Relaxed structures from a DFT study of an extra Cl atom in amorphous Ta50C25N25

They can include metastable forms, forms that only their symmetry keeps from distorting, and reference structures, such as a clean host or a free molecule. Many lattices were held, and may come from another functional. Learned potentials proposed many of the starting structures, and made any amorphous part.

A cell of the glass after its guest was taken out (28 C, 28 N and 56 Ta atoms), relaxed in r2SCAN:
112
Lattice="10.9231 0.0665 -0.241 0.0669 10.9614 -0.185 -0.2429 -0.1852 11.2615" pbc="T T T"
Ta 9.907 6.794 -0.119
C 0.869 8.283 -0.105
Ta 8.005 10.771 -0.115
C 8.812 1.812 -0.029
N 5.887 10.26 0.131
Ta 5.217 1.423 0.211
N 8.502 8.601 0.167
N 8.188 5.676 0.321
Ta 4.423 4.289 0.362
Ta 4.792 8.116 0.45
Ta 1.975 6.428 0.451
N 6.144 3.131 1.012
C 5.621 6.074 1.029
Ta 10.316 9.214 1.178
Ta 2.211 9.436 1.212
Ta 10.585 1.335 1.306
Ta 2.478 2.219 1.406
Ta 7.399 7.469 1.458
C 9.277 3.593 1.717
Ta 7.784 2.068 1.775
Ta 0.347 4.525 1.848
C 2.615 4.59 1.763
C 0.077 6.764 1.944
C 3.142 7.615 1.874
N 4.29 1.145 2.027
Ta 7.216 4.778 2.058
Ta 5.838 10.674 2.187
N 5.887 8.595 2.392
Ta 4.233 5.823 2.629
N 8.844 8.577 2.716
N 0.849 2.634 2.773
C 9.435 4.533 2.808
C 0.362 10.663 2.785
Ta 5.159 2.909 2.978
Ta 9.551 6.623 3.334
Ta 8.996 10.63 3.295
N 7.409 6.51 3.378
Ta 1.563 6.971 3.361
Ta 4.097 8.7 3.56
Ta 3.238 0.832 3.833
Ta 2.207 3.935 3.897
N 6.97 10.562 3.886
C 9.133 1.682 3.993
C 7.038 3.626 3.953
N 4.248 4.359 4.136
Ta 7.272 8.463 4.23
Ta 1.358 9.608 4.353
Ta 0.347 1.532 4.529
Ta 7.081 1.611 4.661
N 4.946 1.619 4.81
Ta 9.004 3.729 4.777
C 0.102 7.737 4.917
N 2.664 7.766 4.975
Ta 6.871 5.619 5.138
C 3.328 10.285 5.07
C 9.581 7.907 5.19
C 8.943 9.391 5.255
N 2.344 2.146 5.403
Ta 3.903 6.116 5.39
Ta 5.469 10.525 5.394
N 2.471 4.735 5.901
N 0.36 0.011 6.033
Ta 4.251 3.271 5.957
N 10.455 2.632 6.059
C 7.199 7.421 6.157
Ta 9.329 0.817 6.422
Ta 1.316 6.557 6.439
Ta 10.747 9.192 6.393
C 7.191 0.485 6.553
N 8.146 4.655 6.649
N 5.359 5.104 6.562
Ta 3.439 8.824 6.589
Ta 2.181 0.414 6.78
Ta 1.409 3.406 7.009
Ta 9.033 6.607 6.969
N -0.077 5.125 7.052
Ta 7.586 9.392 7.077
N 5.381 9.301 7.181
N 5.438 2.499 7.42
Ta 5.511 7.159 7.544
C 3.183 6.984 7.622
Ta 9.573 3.525 7.7
N 9.674 10.497 7.865
Ta 6.586 4.099 8.036
C 0.353 7.666 8.043
N 2.822 10.012 8.206
N 1.86 1.786 8.316
Ta 6.612 1.126 8.463
N 2.125 4.366 8.727
Ta 3.841 2.832 8.826
C 7.985 2.622 8.946
Ta 0.148 5.708 9.1
C 9.19 6.83 9.108
N 7.045 10.136 9.117
Ta 10.209 9.019 9.25
Ta 3.372 5.833 9.334
N 4.693 0.888 9.383
Ta 2.027 8.323 9.371
Ta 4.895 9.693 9.353
Ta 7.551 8.059 9.547
Ta 9.786 1.04 9.642
C 4.981 4.359 9.554
C 5.283 7.56 9.66
Ta 2.399 0.498 9.936
Ta 0.979 3.109 10.034
Ta 6.289 5.755 10.351
Ta 8.863 3.748 10.71
C 3.15 2.38 10.814
C 3.13 9.603 10.798
C 9.962 10.4 10.84
C 0.006 4.763 11.031
C 0.779 1.206 11.175

A cell of the glass with one added Cl atom (28 C, 1 Cl, 28 N and 56 Ta atoms), relaxed in r2SCAN:
113
Lattice="10.9231 0.0665 -0.241 0.0669 10.9614 -0.185 -0.2429 -0.1852 11.2615" pbc="T T T"
Ta 9.958 6.822 -0.125
C 0.914 8.213 -0.126
C 0.115 10.798 -0.109
Ta 7.949 10.786 -0.115
N 8.864 8.854 -0.043
C 8.752 1.769 0.064
N 5.904 10.296 0.125
Ta 5.236 1.441 0.262
N 8.212 5.683 0.306
C 1.26 0.598 0.36
Ta 4.381 4.316 0.353
Ta 2.021 6.397 0.425
Ta 4.873 8.112 0.512
N 6.111 3.178 1.071
C 5.636 6.097 1.069
Ta 2.269 9.509 1.115
Ta 10.46 9.176 1.326
Ta 10.501 1.422 1.375
Ta 7.602 7.531 1.412
Ta 2.404 2.106 1.46
C 9.277 3.597 1.758
Ta 0.358 4.521 1.829
C 2.598 4.626 1.79
Ta 7.743 2.116 1.862
C 3.158 7.617 1.863
C 0.066 6.789 1.958
N 4.312 1.143 2.055
Ta 7.208 4.849 2.053
Ta 5.856 10.665 2.187
N 5.93 8.603 2.361
Ta 4.227 5.814 2.655
N 8.875 8.614 2.701
N 0.821 2.64 2.784
C 9.44 4.566 2.811
C 0.293 10.722 2.895
Ta 5.124 2.925 2.993
N 7.406 6.554 3.34
Ta 1.565 7.032 3.329
Ta 8.931 10.675 3.272
Ta 9.535 6.606 3.375
Ta 4.084 8.692 3.571
Ta 3.242 0.8 3.808
C 7.015 3.65 3.931
Ta 2.151 3.947 3.856
N 6.935 10.579 3.899
C 9.067 1.728 3.972
N 4.175 4.305 4.19
Ta 7.245 8.475 4.207
Ta 1.314 9.58 4.386
Ta 0.269 1.51 4.508
Ta 7.038 1.636 4.696
N 4.912 1.621 4.814
Ta 8.986 3.753 4.777
C 0.061 7.774 4.961
N 2.632 7.773 4.99
N 2.212 2.138 5.118
Ta 6.79 5.628 5.088
C 3.303 10.265 5.072
C 9.538 7.977 5.21
C 8.91 9.45 5.25
Ta 3.834 6.096 5.394
Ta 5.443 10.511 5.387
N 2.341 4.777 5.862
N 0.347 -0.008 6.026
Ta 4.216 3.171 6.034
N 10.373 2.591 6.082
C 7.11 7.43 6.109
Ta 9.249 0.757 6.381
N 5.298 5.106 6.548
Ta 1.239 6.602 6.461
Ta 10.717 9.208 6.453
C 7.122 0.467 6.559
N 8.058 4.658 6.611
Ta 3.403 8.827 6.639
Ta 2.217 0.468 6.683
Ta 1.281 3.442 6.839
N 10.728 5.245 6.755
Ta 8.924 6.616 6.943
Ta 7.54 9.373 7.07
N 5.349 9.279 7.177
N 2.924 2.284 7.371
N 5.571 2.522 7.364
C 3.176 6.933 7.608
Ta 5.483 7.127 7.552
Ta 9.427 3.536 7.668
N 9.588 10.425 7.88
Ta 6.539 4.131 8.047
C 0.288 7.712 8.121
N 2.796 10.074 8.172
Ta 6.645 1.126 8.489
Cl 0.747 1.242 8.748
N 1.94 4.251 8.695
Ta 3.98 2.684 9.014
C 7.909 2.778 9.036
Ta 0.077 5.646 9.057
C 9.172 6.816 9.088
N 7.039 10.092 9.111
Ta 3.247 5.649 9.246
Ta 2.052 8.18 9.319
Ta 4.922 9.63 9.32
N 4.727 0.827 9.418
Ta 10.203 9.049 9.385
Ta 9.396 1.136 9.488
Ta 7.565 8.059 9.534
C 5.004 4.341 9.623
C 5.366 7.546 9.688
Ta 2.588 0.263 10.117
Ta 1.04 3.196 10.291
Ta 6.244 5.792 10.404
C 3.252 9.363 10.707
Ta 8.896 3.726 10.791
C 3.062 2.336 10.865
C -0.02 4.803 11.029

A cell of the glass with one added Cl atom (28 C, 1 Cl, 28 N and 56 Ta atoms), relaxed in r2SCAN:
113
Lattice="11.3473 -0.2219 0.231 -0.2221 11.0636 -0.0803 0.2305 -0.0804 10.8568" pbc="T T T"
C 4.042 10.572 0.132
Ta 5.837 3.237 0.162
Ta 1.232 8.083 0.162
N 10.415 0.689 0.272
Ta 10.126 6.478 0.298
C 7.998 2.413 0.412
N 4.795 5.08 0.638
Ta 6.747 6.066 0.8
Ta 7.486 9.081 0.829
Ta 2.985 6.097 0.869
Ta 10.512 9.713 1.042
C 0.677 5.956 1.074
C 8.716 5.17 1.262
C 3.195 8.26 1.266
Ta 2.218 10.39 1.27
N 4.319 2.597 1.408
Ta 0.333 1.758 1.512
N 5.833 7.964 1.483
Ta 8.689 0.735 1.562
C 0.789 8.998 2.087
Ta 4.836 9.851 2.143
Ta 10.46 4.193 2.18
Ta 7.655 3.473 2.342
N 7.134 10.482 2.496
Ta 4.714 4.331 2.613
N 1.708 0.749 2.672
C 10.342 0.001 2.821
Ta 1.647 4.784 2.854
C 6.528 5.439 2.932
Ta 3.417 1.72 3.028
Ta 11.19 7.019 3.003
C 3.632 6.176 3.063
N 5.058 0.588 3.233
N 0.325 3.118 3.212
Ta 8.508 6.205 3.255
Ta 2.588 8.02 3.256
Ta 5.604 7.28 3.358
Ta 0.348 10.346 3.711
N 9.126 4.006 3.752
Ta 8.641 9.712 3.764
N 6.102 3.044 3.898
Ta 6.895 1.09 4.005
C 3.075 3.641 4.016
N 1.251 6.46 4.062
N 7.544 7.945 4.1
Ta 10.054 1.715 4.208
C 4.372 9.001 4.264
N 9.922 6.642 4.726
Ta 6.623 4.764 4.997
N 0.278 0.878 5.109
N 3.015 1.415 5.109
Ta 4.579 0.054 5.241
C 8.678 0.263 5.211
Ta 1.329 2.795 5.223
Ta 2.759 5.599 5.22
C 5.128 9.126 5.5
Ta 4.424 3.007 5.648
Ta 9.563 4.718 5.612
Ta 0.228 7.566 5.629
Cl 4.967 6.392 5.748
N 10.354 2.798 6.033
N 7.839 3.561 5.996
Ta 8.399 7.519 6.048
Ta 2.847 8.816 6.018
C 0.814 9.592 6.018
C 6.142 1.263 6.138
Ta 10.11 10.203 6.283
Ta 7.04 10.328 6.381
C 1.206 4.634 6.5
Ta 1.92 0.384 6.581
N 2.135 7.066 6.615
Ta 8.431 1.793 6.695
C 11.367 5.244 6.84
C 7.186 5.854 6.898
C 3.563 10.609 7.144
C 10.031 8.247 7.282
C 8.553 5.722 7.379
C 1.166 2.121 7.479
N 7.169 8.555 7.481
Ta 5.025 8.867 7.66
Ta 2.656 3.661 7.845
C 4.816 3.669 7.772
Ta 6.894 3.965 7.832
Ta 4.859 1.285 7.912
Ta 10.97 3.305 7.964
N 7.897 0.245 8.191
Ta 10.306 6.335 8.262
Ta 0.285 9.298 8.375
N 8.835 2.872 8.461
N 10.34 10.753 8.469
Ta 2.709 7.106 8.571
C 4.871 7.048 8.705
Ta 8.691 9.432 8.723
Ta 7.011 6.878 8.769
Ta 2.935 10.117 9.106
N 0.52 7.378 9.246
Ta 0.844 1.069 9.286
Ta 4.758 5.107 9.406
Ta 9.217 1.132 9.59
N 2.676 5.084 9.564
N 10.724 4.737 9.666
N 5.703 1.634 9.758
C 6.978 4.835 9.783
Ta 6.009 10.744 9.825
C 8.663 7.532 10.079
Ta 8.842 3.99 10.259
C 1.137 10.103 10.309
Ta 1.025 4.203 10.419
N 7.953 10.65 10.528
Ta 4.83 8.281 10.58
C 9.605 8.48 10.593
Ta 3.721 1.501 10.688
N 1.798 2.301 10.697

A cell of the glass after its guest was taken out (28 C, 28 N and 56 Ta atoms), relaxed in r2SCAN:
112
Lattice="11.3473 -0.2219 0.231 -0.2221 11.0636 -0.0803 0.2305 -0.0804 10.8568" pbc="T T T"
C 4.071 10.582 0.148
Ta 5.825 3.257 0.182
Ta 1.215 8.055 0.155
N 10.418 0.697 0.253
Ta 10.115 6.468 0.286
C 7.988 2.425 0.417
N 4.774 5.072 0.653
Ta 7.465 9.055 0.814
Ta 2.981 6.083 0.866
Ta 6.692 6.096 0.862
Ta 10.522 9.73 1.012
C 0.674 5.938 1.064
Ta 2.232 10.335 1.248
C 8.684 5.178 1.277
C 3.178 8.227 1.258
N 4.302 2.583 1.417
Ta 0.312 1.79 1.493
Ta 8.685 0.741 1.551
N 5.854 7.982 1.606
C 0.762 8.986 2.071
Ta 10.447 4.197 2.173
Ta 4.785 9.771 2.241
Ta 7.623 3.476 2.362
N 7.176 10.48 2.456
N 1.75 0.799 2.578
Ta 4.697 4.341 2.644
C 10.345 0.033 2.808
Ta 1.638 4.773 2.869
C 6.505 5.488 2.963
Ta 11.195 6.992 3.009
Ta 3.474 1.669 3.054
C 3.648 6.19 3.065
N 5.119 0.55 3.237
N 0.325 3.139 3.218
Ta 2.532 7.971 3.245
Ta 8.489 6.196 3.252
Ta 0.331 10.404 3.646
N 9.134 4.011 3.749
Ta 5.569 7.347 3.739
Ta 8.659 9.747 3.758
N 6.081 3.067 3.912
Ta 6.91 1.117 4.028
C 3.052 3.626 4.027
N 7.626 7.976 4.028
N 1.277 6.397 4.089
Ta 10.024 1.774 4.189
C 4.193 9.065 4.26
N 9.926 6.637 4.724
Ta 6.497 4.84 5.003
N 0.296 0.882 5.109
N 3.079 1.332 5.093
C 8.712 0.302 5.216
Ta 2.971 5.622 5.166
Ta 4.651 -0.047 5.275
Ta 1.334 2.785 5.258
C 5.115 8.771 5.414
Ta 4.416 3.018 5.641
Ta 9.519 4.726 5.617
Ta 0.256 7.51 5.63
N 10.312 2.808 6.036
N 7.785 3.62 5.99
Ta 8.35 7.548 6.005
Ta 2.861 8.728 6.038
C 0.848 9.561 5.977
C 6.17 1.258 6.123
Ta 10.139 10.196 6.259
Ta 7.106 10.357 6.416
C 1.178 4.622 6.477
Ta 1.944 0.358 6.574
N 2.237 6.951 6.623
Ta 8.411 1.85 6.687
C 11.359 5.247 6.855
C 7.02 5.948 6.866
C 3.593 10.557 7.124
C 10.037 8.241 7.245
C 8.433 5.779 7.328
C 1.2 2.116 7.464
N 7.179 8.585 7.487
Ta 5.052 8.886 7.646
Ta 2.666 3.688 7.822
C 4.827 3.667 7.782
Ta 6.905 4.028 7.838
Ta 4.921 1.264 7.893
Ta 10.966 3.299 7.966
N 7.917 0.281 8.193
Ta 10.234 6.346 8.25
Ta 0.297 9.285 8.366
N 10.36 10.759 8.443
N 8.826 2.921 8.46
Ta 2.72 7.101 8.586
C 4.87 7.068 8.692
Ta 8.729 9.448 8.724
Ta 6.998 6.911 8.786
Ta 2.935 10.108 9.106
N 0.496 7.366 9.228
Ta 0.856 1.072 9.275
Ta 4.758 5.119 9.406
Ta 9.221 1.162 9.592
N 2.67 5.066 9.559
N 10.707 4.741 9.663
N 5.705 1.651 9.761
C 6.962 4.877 9.809
Ta 6.029 10.75 9.805
C 8.696 7.543 10.058
Ta 8.815 4.012 10.272
C 1.14 10.092 10.295
Ta 1.014 4.189 10.405
N 7.962 10.659 10.521
Ta 3.772 1.471 10.65
Ta 4.849 8.292 10.602
C 9.625 8.488 10.585
N 1.808 2.267 10.719

A cell of the glass after its guest was taken out (28 C, 28 N and 56 Ta atoms), relaxed in r2SCAN:
112
Lattice="11.3473 -0.2219 0.231 -0.2221 11.0636 -0.0803 0.2305 -0.0804 10.8568" pbc="T T T"
C 4.039 10.551 0.125
N 10.405 0.69 0.243
Ta 5.823 3.241 0.201
Ta 1.215 8.088 0.154
Ta 10.124 6.466 0.303
C 7.968 2.389 0.403
N 4.766 5.095 0.691
Ta 6.731 6.068 0.824
Ta 7.458 9.018 0.823
Ta 2.977 6.101 0.884
Ta 10.525 9.748 0.992
C 0.687 5.947 1.095
Ta 2.197 10.411 1.222
C 8.714 5.134 1.254
C 3.158 8.264 1.266
N 4.282 2.624 1.408
Ta 8.664 0.713 1.531
Ta 0.305 1.774 1.512
N 5.815 7.939 1.574
C 0.764 9.041 2.054
Ta 4.807 9.797 2.137
Ta 10.459 4.218 2.22
Ta 7.646 3.418 2.373
N 7.141 10.44 2.456
N 1.692 0.786 2.625
Ta 4.723 4.356 2.679
C 10.334 0.047 2.804
C 6.557 5.44 2.898
Ta 3.464 1.65 2.955
Ta 1.589 4.822 2.956
Ta 11.186 7.049 2.965
C 3.538 6.135 3.068
N 5.077 0.561 3.166
N 0.36 3.134 3.249
Ta 8.505 6.251 3.184
Ta 2.549 8.032 3.242
Ta 5.529 7.204 3.566
Ta 8.664 9.738 3.729
Ta 0.345 10.407 3.693
N 9.101 4.035 3.782
N 6.07 3.035 3.91
N 7.608 7.99 3.942
Ta 6.909 1.048 3.975
N 1.209 6.539 4.125
Ta 10.003 1.763 4.199
C 4.21 8.989 4.261
N 9.889 6.683 4.658
Ta 6.689 4.774 4.943
N 3.013 1.612 4.996
N 0.228 0.92 5.111
Ta 4.535 -0.041 5.18
C 8.615 0.208 5.23
Ta 1.163 2.918 5.336
C 4.756 5.286 5.257
Ta 2.724 5.577 5.324
C 5.109 8.798 5.425
Ta 0.055 7.675 5.541
Ta 4.388 3.096 5.639
Ta 9.55 4.797 5.646
Ta 8.292 7.533 5.933
C 6.11 1.218 6.05
N 7.828 3.546 6.039
C 0.812 9.668 5.963
N 10.335 2.868 6.05
Ta 2.812 8.904 6.169
Ta 10.069 10.235 6.286
Ta 6.902 10.199 6.374
Ta 1.934 0.507 6.485
C 1.167 4.737 6.648
Ta 5.193 7.011 6.604
Ta 8.316 1.729 6.704
C 0.051 5.663 6.65
N 3.063 6.977 6.715
C 7.018 5.855 6.915
C 3.581 10.666 7.085
C 9.957 8.284 7.25
C 8.405 5.788 7.355
C 1.11 2.137 7.506
N 7.098 8.467 7.478
C 4.789 3.595 7.806
Ta 4.962 1.268 7.859
Ta 2.613 3.595 7.926
Ta 6.896 3.909 7.857
Ta 10.918 3.338 7.991
N 7.729 0.162 8.188
Ta 10.204 6.42 8.281
Ta 0.322 9.317 8.293
N 10.283 10.725 8.433
N 8.787 2.849 8.469
Ta 2.721 7.063 8.691
Ta 8.616 9.391 8.683
Ta 7.01 6.858 8.849
C 4.912 7.017 8.753
Ta 3.014 10.085 9.038
N 0.541 7.377 9.201
Ta 0.804 1.036 9.297
Ta 4.743 5.009 9.442
Ta 9.192 1.091 9.548
N 10.692 4.772 9.646
N 2.651 5.093 9.582
N 5.675 1.648 9.787
C 6.952 4.801 9.824
Ta 5.997 10.784 9.858
C 8.714 7.536 10.069
C 1.171 10.096 10.227
Ta 8.813 3.967 10.27
Ta 0.973 4.225 10.42
Ta 4.801 8.229 10.537
N 7.957 10.617 10.517
N 1.806 2.34 10.626
C 9.626 8.491 10.584
Ta 3.708 1.496 10.66

A cell of the glass after its guest was taken out (28 C, 28 N and 56 Ta atoms), relaxed in r2SCAN:
112
Lattice="11.3473 -0.2219 0.231 -0.2221 11.0636 -0.0803 0.2305 -0.0804 10.8568" pbc="T T T"
Ta 1.204 8.027 0.126
C 4.075 10.52 0.121
Ta 5.796 3.197 0.177
N 10.441 0.663 0.266
Ta 10.097 6.437 0.291
C 7.986 2.365 0.416
N 4.744 4.99 0.666
Ta 6.66 6.049 0.815
Ta 7.455 8.989 0.828
Ta 2.955 6.023 0.86
Ta 10.53 9.688 1.018
C 0.65 5.91 1.09
C 3.168 8.17 1.239
Ta 2.241 10.309 1.23
C 8.68 5.141 1.254
Ta 0.348 1.731 1.53
N 4.294 2.502 1.466
Ta 8.718 0.68 1.563
N 5.823 7.918 1.564
C 0.774 8.967 2.067
Ta 10.437 4.191 2.218
Ta 4.791 9.646 2.216
Ta 7.644 3.432 2.292
N 7.2 10.432 2.468
N 1.778 0.759 2.639
Ta 4.689 4.272 2.676
C 10.378 -0.032 2.82
Ta 1.642 4.765 2.931
C 6.519 5.428 2.878
Ta 11.139 7.013 2.994
Ta 3.554 1.533 3.093
C 3.529 6.073 3.051
N 5.154 0.393 3.247
N 0.314 3.103 3.22
Ta 8.453 6.248 3.199
Ta 2.519 7.937 3.231
Ta 0.406 10.362 3.687
N 6.099 2.941 3.809
N 9.057 4.025 3.768
Ta 8.652 9.658 3.751
Ta 5.379 7.026 3.906
Ta 6.945 1.032 4.016
N 3.004 3.362 3.971
N 7.511 7.935 4.021
N 1.173 6.464 4.075
Ta 10.07 1.662 4.215
C 4.271 8.941 4.252
N 9.864 6.652 4.719
Ta 6.697 4.659 4.904
N 0.328 0.904 5.103
C 4.741 5.268 5.098
C 8.712 0.236 5.21
Ta 4.564 10.922 5.188
Ta 1.206 2.897 5.267
Ta 2.694 5.65 5.351
C 5.067 8.669 5.469
Ta 4.401 3.099 5.614
Ta 9.563 4.735 5.614
Ta 0.181 7.627 5.613
N 10.377 2.812 6.031
N 7.875 3.531 6.041
Ta 8.231 7.476 5.969
Ta 2.781 8.851 5.966
C 0.814 9.665 6.039
C 6.219 1.26 6.13
Ta 10.123 10.204 6.268
Ta 7.106 10.301 6.421
Ta 2.006 0.535 6.482
C 1.131 4.696 6.585
N 2.063 7.123 6.611
Ta 8.445 1.767 6.71
C 11.308 5.312 6.871
C 7.035 5.842 6.853
C 3.588 10.58 7.076
C 9.981 8.249 7.219
C 8.433 5.731 7.331
C 1.131 2.132 7.532
N 7.177 8.544 7.527
Ta 5.025 8.825 7.62
Ta 4.893 1.253 7.822
C 4.776 3.581 7.804
Ta 2.631 3.652 7.84
Ta 6.867 3.961 7.811
Ta 10.928 3.307 8.003
N 7.91 0.221 8.215
Ta 10.185 6.382 8.256
Ta 0.31 9.31 8.307
N 10.347 10.723 8.445
N 8.813 2.856 8.471
Ta 2.679 7.038 8.552
C 4.833 7.011 8.652
Ta 6.965 6.85 8.757
Ta 8.718 9.41 8.754
Ta 2.943 10.109 9.076
N 0.485 7.374 9.2
Ta 0.849 1.038 9.314
Ta 4.737 5.074 9.399
Ta 9.22 1.11 9.608
N 2.652 5.041 9.575
N 5.665 1.61 9.733
N 10.671 4.747 9.668
C 6.937 4.807 9.779
Ta 6.033 10.739 9.795
C 8.67 7.489 10.063
Ta 8.79 3.96 10.265
C 1.145 10.048 10.266
Ta 0.977 4.187 10.435
N 7.957 10.607 10.536
Ta 4.82 8.245 10.569
C 9.595 8.435 10.612
Ta 3.739 1.43 10.682
N 1.819 2.284 10.699

A cell of the glass after its guest was taken out (28 C, 28 N and 56 Ta atoms), relaxed in r2SCAN:
112
Lattice="11.3473 -0.2219 0.231 -0.2221 11.0636 -0.0803 0.2305 -0.0804 10.8568" pbc="T T T"
Ta 1.199 8.057 0.138
C 4.052 10.532 0.13
Ta 5.797 3.201 0.227
N 10.419 0.658 0.268
Ta 10.096 6.444 0.303
C 7.963 2.355 0.421
N 4.746 5.034 0.706
Ta 6.701 6.027 0.843
Ta 7.469 8.996 0.838
Ta 2.959 6.057 0.901
Ta 10.542 9.722 1.01
C 0.661 5.941 1.091
C 3.146 8.211 1.227
Ta 2.209 10.37 1.219
C 8.696 5.109 1.264
Ta 0.34 1.738 1.543
N 4.251 2.551 1.493
N 5.808 7.914 1.55
Ta 8.688 0.696 1.557
C 0.775 9.014 2.061
Ta 4.828 9.767 2.116
Ta 10.453 4.215 2.236
Ta 7.633 3.406 2.366
N 7.167 10.431 2.473
N 1.74 0.765 2.672
Ta 4.685 4.298 2.677
C 10.362 0.014 2.825
Ta 1.638 4.815 2.941
C 6.512 5.411 2.917
Ta 11.171 7.043 2.964
Ta 3.481 1.597 3.136
C 3.567 6.142 3.093
N 5.094 0.48 3.224
N 0.298 3.113 3.227
Ta 8.482 6.215 3.2
Ta 2.563 8.02 3.22
Ta 5.534 7.195 3.558
Ta 8.676 9.705 3.741
Ta 0.391 10.377 3.718
N 9.068 4.034 3.784
N 6.06 3.023 3.905
Ta 6.924 1.034 4.011
N 3 3.461 4.029
N 7.596 7.965 3.954
N 1.209 6.527 4.106
Ta 10.012 1.714 4.218
C 4.221 8.947 4.256
N 9.88 6.686 4.662
Ta 6.678 4.75 4.973
N 0.258 0.941 5.11
Ta 4.705 -0.116 5.221
C 8.629 0.189 5.244
Ta 1.138 2.947 5.277
Ta 2.743 5.6 5.346
C 4.761 5.314 5.39
C 5.113 8.746 5.431
Ta 0.059 7.669 5.533
Ta 4.392 3.031 5.634
Ta 9.548 4.785 5.644
Ta 8.281 7.529 5.946
N 10.348 2.859 6.046
C 0.804 9.681 5.975
C 6.17 1.245 6.092
N 7.847 3.542 6.051
Ta 2.8 8.972 6.119
Ta 10.072 10.226 6.285
Ta 1.939 0.603 6.426
Ta 6.942 10.199 6.406
C 1.164 4.743 6.642
C 0.036 5.648 6.625
Ta 5.161 6.997 6.629
Ta 8.347 1.725 6.713
N 2.934 7.054 6.664
C 7.011 5.847 6.937
C 3.559 10.69 7.053
C 9.962 8.279 7.243
C 8.404 5.791 7.353
N 7.134 8.464 7.513
C 1.083 2.14 7.566
Ta 4.937 1.249 7.837
C 4.771 3.546 7.81
Ta 2.602 3.602 7.853
Ta 6.87 3.895 7.856
Ta 10.897 3.336 8.002
N 7.768 0.158 8.215
Ta 10.206 6.425 8.271
Ta 0.344 9.326 8.258
N 8.784 2.831 8.482
N 10.307 10.705 8.451
Ta 2.725 6.98 8.658
Ta 8.641 9.371 8.714
C 4.883 6.994 8.762
Ta 6.988 6.83 8.871
Ta 3.018 10.094 9.02
N 0.546 7.376 9.172
Ta 0.815 1.014 9.323
Ta 4.725 4.965 9.447
Ta 9.202 1.072 9.57
N 2.627 5.048 9.587
N 10.67 4.77 9.651
N 5.638 1.627 9.788
C 6.942 4.768 9.829
Ta 6.015 10.792 9.867
C 8.721 7.514 10.068
C 1.188 10.057 10.209
Ta 8.802 3.935 10.281
Ta 0.954 4.205 10.439
Ta 4.803 8.23 10.528
N 7.971 10.587 10.533
C 9.621 8.469 10.608
Ta 3.688 1.474 10.74
N 1.795 2.318 10.667
